| compound | space group | system | theory | density of states N(E) averaged over approximately E_F ± 0.4 eV [states/eV per atom] | strain energy per atom [meV per atom] | avg. in-plane stress (+ = tension) [GPa] |
|---|---|---|---|---|---|---|
| Pb3Y5 | P6_3/mcm | (10-10) plane strained biaxially by +1% | DFT (r2SCAN) | 0.577 | 2.231 | 1.235 |